Calculated properties

- a 4-atom Rh cluster on bare monoclinic WO3(001), unreacted with the surface: rev-vdW-DF2 (remark: the same calculation in r2SCAN+rVV10 missed its lab check) energy of the heaped or upright form less the flat-lying form 0.19 eV